Simulation summary

FeCuSb [C2/m] was studied in r2SCAN, where its nearest-neighbour bond length d(Fe–Cu) equals 2.47 Å and its nearest-neighbour bond length d(Fe–Sb) equals 2.66 Å.
Within r2SCAN+rVV10, CaY2Te2Se2 [P2/m] is found to have a nearest-neighbour bond length d(Y–Se) of 2.81 Å, a nearest-neighbour bond length d(Ca–Se) of 2.88 Å and a nearest-neighbour bond length d(Y–Te) of 3.08 Å.
Li7MnN4 [P42/nmc] was studied in r2SCAN, where its nearest-neighbour bond length d(Mn–N) equals 1.80 Å and its nearest-neighbour bond length d(Li–N) equals 2.03 Å.
La2PdSn3 [Pmm2] was studied in r2SCAN, where its nearest-neighbour bond length d(Pd–Sn) equals 2.61 Å, its minimum Sn–Sn interatomic distance equals 2.81 Å, its nearest-neighbour bond length d(La–Pd) equals 3.30 Å and its nearest-neighbour bond length d(La–Sn) equals 3.33 Å.
Within r2SCAN, CaZrCu2 [P4/mmm] is found to have a nearest-neighbour bond length d(Zr–Cu) of 2.75 Å and a nearest-neighbour bond length d(Ca–Cu) of 3.15 Å.
Within r2SCAN, MnNi7As2 [I4/mmm] is found to have a nearest-neighbour bond length d(Ni–As) of 2.33 Å, a nearest-neighbour bond length d(Mn–Ni) of 2.53 Å and a minimum Ni–Ni interatomic distance of 2.53 Å.
Within r2SCAN+rVV10, La3BiTe6 [Cmc21] is found to have a nearest-neighbour bond length d(Bi–Te) of 2.94 Å and a nearest-neighbour bond length d(La–Te) of 3.18 Å.
CsRb2LuTe3 [C2/m] was studied in r2SCAN+rVV10, where its nearest-neighbour bond length d(Lu–Te) equals 2.82 Å, its nearest-neighbour bond length d(Rb–Te) equals 3.50 Å and its nearest-neighbour bond length d(Cs–Te) equals 3.72 Å.
HgN2Br2 [C2/m] was studied in r2SCAN+rVV10, where its minimum N–N interatomic distance equals 1.09 Å and its nearest-neighbour bond length d(Hg–Br) equals 2.49 Å.
Hf2CrIr [Fm-3m] was studied in r2SCAN, where its nearest-neighbour bond length d(Hf–Cr) equals 2.80 Å and its nearest-neighbour bond length d(Hf–Ir) equals 2.80 Å.
Within r2SCAN+rVV10, C14H12F2N4O4 [Cc] is found to have a nearest-neighbour bond length d(H–N) of 1.02 Å, a nearest-neighbour bond length d(C–H) of 1.08 Å, a nearest-neighbour bond length d(C–O) of 1.22 Å, a nearest-neighbour bond length d(C–N) of 1.33 Å, a nearest-neighbour bond length d(C–F) of 1.34 Å and a minimum C–C interatomic distance of 1.38 Å.
Within r2SCAN, PdPtSb2 [P-3m1] is found to have a nearest-neighbour bond length d(Pt–Sb) of 2.74 Å and a nearest-neighbour bond length d(Pd–Sb) of 2.79 Å.
Na4Sc3VSe8 [R-3m] was studied in r2SCAN, where its nearest-neighbour bond length d(V–Se) equals 2.64 Å, its nearest-neighbour bond length d(Sc–Se) equals 2.71 Å and its nearest-neighbour bond length d(Na–Se) equals 2.95 Å.
RuRh3Al4 [Pmmm] was studied in r2SCAN, where its nearest-neighbour bond length d(Rh–Al) equals 2.55 Å and its nearest-neighbour bond length d(Ru–Al) equals 2.55 Å.
C32H36N8O2Tl2 [P-1] was studied in r2SCAN+rVV10, where its nearest-neighbour bond length d(O–H) equals 0.99 Å, its nearest-neighbour bond length d(C–H) equals 1.08 Å, its minimum N–N interatomic distance equals 1.31 Å, its nearest-neighbour bond length d(C–N) equals 1.34 Å, its minimum C–C interatomic distance equals 1.39 Å and its nearest-neighbour bond length d(Tl–C) equals 2.13 Å.
vacancy-ordered double perovskite K2SnCl6 [Fm-3m] was studied in r2SCAN+rVV10, where its nearest-neighbour bond length d(Sn–Cl) equals 2.44 Å and its nearest-neighbour bond length d(K–Cl) equals 3.49 Å.